Computed values

[r²SCAN+D3(BJ)] In3Ga3SSe5 (Cm), +1.5% biaxial strain in the (001) plane: cell parameter a = 17.04 Å, unit cell dimension b = 3.904 Å, c lattice constant = 12.05 Å, density = 4.969 g/cm³, average distance from each atom to its closest neighbor = 2.493 Å, distance from sulfur to the closest atom in its first coordination shell = 2.356 Å
[HSE06] chalcopyrite Ga2AsSb: average volume per atom = 25.8 Å³ per atom
[HSE06] ScCo2Al (Fm-3m, cubic) (remark: doubtful: the run may have ended in a false, metastable or unconverged electronic or spin state): average volume per atom = 12.9 Å³ per atom
[r²SCAN+D3(BJ)] Mg5OTe4 (I-4m2, tetragonal): ΔE_f = -1.26 eV/atom
[rev-vdW-DF2] 3R-MoSe2 (R3m, rhombohedral), ε_biax = +2.4% in the (0001) plane: energy relative to the unstrained structure = 14.34 meV per atom, mean in-plane stress σ_∥ (positive = tensile) = 4.638 GPa
[HSE06] MnPdNi2 (P4/mmm) (remark: doubtful: it relaxed to a cell whose proportions differ from the given one's by over 8%): bulk modulus B_0 = 128 GPa
[PBEsol] ZrWMo (I4mm): mean ρ_0 × λ over crystal directions = 8.443 10⁻¹⁶ Ω m², in-plane ρ_0 × λ (⊥ c) = 6.835 10⁻¹⁶ Ω m², ρλ product along [001] = 15.95 10⁻¹⁶ Ω m², polycrystalline Poisson's ratio ν (Hill average) = 0.304, isotropic aggregate V_P = 5.190 km/s, S-wave velocity of the polycrystalline material = 2.756 km/s
[vdW-DF-cx] Rb2SeCl6 (Fm-3m): calculated band gap = 2.13 eV
[PBEsol] W2PtPd3 (Pmm2, orthorhombic): ΔE_f = -0.20 eV/atom
[r2SCAN] AgFeI4 (I-4, tetragonal) (remark: not the ground state): minimum optical phonon frequency ω_min at the Γ point (imaginary modes negative) = 28.50 cm-1
[vdW-DF-C09] CsYTe2 (R3m, rhombohedral) (remark: doubtful: it includes the strain energy of another functional's geometry): ΔE_f = -1.52 eV/atom
[PET-OMat-S (machine-learned potential)] Ba2ZrFeO6 (Fm-3m, cubic): isotropic aggregate V_P = 4.780 km/s, S-wave velocity of the polycrystalline material = 2.265 km/s, Debye temperature (elastic) = 314.0 K
[HSE06] CsClF6 (R-3, rhombohedral): minimum optical phonon frequency ω_min at the Γ point (imaginary modes negative) = 30.86 cm-1
[MGGAC] LiAgSe (Cmme, orthorhombic) (remark: doubtful): electron effective mass = 0.53 m_0
[HSE06] Ga3B4P7 (I-4m2), at 1.5 GPa: calculated smallest direct gap = 1.077 eV
[rSCAN] TiAg2 (P6/mmm, hexagonal): average volume per atom = 16.9 Å³ per atom
[LAK] La2PtAu (R3m): density of states N(E) averaged over approximately E_F ± 0.2 eV = 0.717 states/eV per atom, average Fermi velocity = 3.109 10⁵ m/s
[r²SCAN+SOC] Sb4AsPS4 (Cm, monoclinic) (remark: doubtful: it includes the strain energy of another functional's geometry): formation energy referenced to the C2/m phases of Sb2AsS2 and Sb2PS2 = 3.816 meV per atom
[r2SCAN] YAu2Ga2 (I4/mmm, tetragonal): calculated band gap = 0.00 eV
[r2SCAN] Cs2AcLaS3O (Pm, monoclinic): total (electronic + ionic) dielectric constant = 18.6
[PBEsol] cubic Ca2Sn: minimum optical phonon frequency ω_min at the Γ point (imaginary modes negative) = 145.6 cm-1, mean κ_lat (T = 300 K) = 5.286 W m⁻¹ K⁻¹, average lattice thermal conductivity of the isotopically pure crystal at 300 K = 5.419 W m⁻¹ K⁻¹
[PBEsol] perovskite BiInO3 (Pna21, orthorhombic), ε_biax = +1% in the (010) plane: minimum optical phonon frequency ω_min at the Γ point (imaginary modes negative) = 62.21 cm-1
[vdW-DF-cx] Hf2N2S (P-3m1, trigonal), +2.25% [0001] uniaxial strain: average volume per atom = 14.3 Å³ per atom
[PBEsol] SrH2GeO2BrCl (Cm): minimum optical phonon frequency ω_min at the Γ point (imaginary modes negative) = -149.8 cm-1, orientationally averaged electronic relative permittivity ε_r,∞ = 4.112, isotropically averaged refractive index n(λ → ∞) = 2.028